Computed values

Q: What does r2SCAN+U give for bismuth cobalt oxide (Bi3CoO6) (Cmc21)?
A: The occupation n_2p per O atom is 5.0 and the normalized first moment of the occupied O 2p projected density of states about the VBM is -2.73 eV.

Task: estimate the DFT (r2SCAN) result for ScTaPt2 intermetallic (Amm2).
Answer: unscreened Drude plasma energy 3.60 eV, minimum unscreened plasma energy over polarizations 2.57 eV, lowest plasmon excitation energy 13.46 eV, solar absorptance at zero transmittance 44 %, visible transmittance T_vis at a film thickness of 10 nm 23 % and bandwidth of hyperbolic dispersion 0.00 eV

Q: What does r2SCAN+rVV10 give for silver palladium telluride (AgPdTe4) (P2/m)?
A: The unscreened Drude plasma energy is 5.51 eV, the minimum unscreened plasma energy over polarizations is 3.59 eV, the lowest plasmon excitation energy is 16.57 eV, the −ε_1/ε_2 at 633 nm is 0.91, the solar absorptance at zero transmittance is 27 % and the visible transmittance T_vis at a film thickness of 10 nm is 23 %.

Q: What does DFT (r2SCAN) give for rubidium rhenium sulfide (Rb2Re3S6) (C2/c)?
A: The b-axis hole effective mass is 0.90 m_e, the c-axis hole mass m_h,c is 1.4 m_e and the m_h* normal to the bc plane is 4.1 m_e.

Task: estimate the DFT (r2SCAN) result for BaMgCuSn2 intermetallic (I-4m2).
Answer: ρ × λ (worst axis) 31.7 ×10⁻¹⁶ Ω m²

Task: estimate the DFT (r2SCAN) result for Ba2ZnIn7 intermetallic (P-4m2).
Answer: reflectivity for light of wavelength 450 nm 63 %, reflectivity for light of wavelength 550 nm 60 %, reflectivity for light of wavelength 633 nm 58 % and reflectivity for light of wavelength 650 nm 58 %

Task: estimate the DFT (r2SCAN) result for ZrCoZnAl intermetallic (F-43m).
Answer: NN Co–Al separation 2.69 Å, NN Zr–Co separation 2.69 Å and NN Zr–Zn separation 2.69 Å

Task: estimate the r2SCAN+rVV10 result for Zn2TeSe (I-42d).
Answer: modulus of elasticity in shear 27.4 GPa, modulus of elasticity 71.2 GPa, Poisson's ratio 0.30, mass density 5.57 g/cm^3, bulk modulus (K) 59.4 GPa and elastic anisotropy (universal index) 0.79

Task: estimate the r2SCAN+rVV10 result for yttrium thorium uranium arsenide (Y2ThUAs4) (P2/m).
Answer: cell volume per atom 25.3 Å3/atom

Q: What does r2SCAN+rVV10 give for CaLa6Te8 (Fm-3m)?
A: The bulk modulus B_0 is 51 GPa.

Q: What does DFT (r2SCAN) give for yttrium rhodium silicide (YRhSi) (P4/nmm)?
A: The Fermi-level DOS projected onto Y 4d orbitals (per eV per Y atom) is 0.64, the Fermi-level DOS projected onto Rh 4d orbitals (per eV per Rh atom) is 0.21 and the Fermi-level DOS projected onto Si 3p orbitals (per eV per Si atom) is 0.25.

Task: estimate the r2SCAN+U result for scandium rhodium plutonium oxide (Sc2RhPuO8) (Cmmm).
Answer: avg. Bader vol. (Sc) 8.4 Å3, avg. Bader vol. (Rh) 10.9 Å3, avg. Bader vol. (Pu) 14.2 Å3 and avg. Bader vol. (O) 13.1 Å3